Calculated properties

According to PBE0-D3(BJ)//ωB97X-D3(BJ), the gas-phase ion-pair dissociation e⁻ + NbOBr2 → NbBr2⁺ + O⁻ + e⁻ (remark: not checked against measurements) has a thermochemical threshold at 0 K of 13.64 eV.
According to PBE0-D3(BJ)//ωB97X-D3(BJ), electron-impact ion-pair formation from gas-phase Ru(N2) giving N2⁺ + Ru⁻ (remark: not checked against measurements; an atom's spin-orbit lowering may be too small) has a thermochemical threshold at 0 K of 15.65 eV.
According to r²SCAN-D4//ωB97X-D3(BJ), the gas-phase dissociative ionization e⁻ + InCl2(dmp) → InCl(dmp)⁺ + Cl + 2 e⁻ (dmp: 3-dimethylaminopropyl) (remark: not checked against measurements) has a thermochemical threshold at 0 K of 10.07 eV.
At the ωB97M-V//ωB97X-D3(BJ) level, the gas-phase dissociative electron attachment e⁻ + BH2(NEtMe) → BH2 + NEtMe⁻ (remark: not checked against measurements) shows a thermochemical threshold at 0 K of 5.08 eV.